Computed values

tetragonal V2Ga [P4/nmm] | DFT-r2SCAN | shear modulus 64 GPa | Young's modulus (Y) 163 GPa
cubic Rh3Ge [Pm-3m] | r2SCAN+rVV10 | total magnetic moment per atom 0.00 μ_B/atom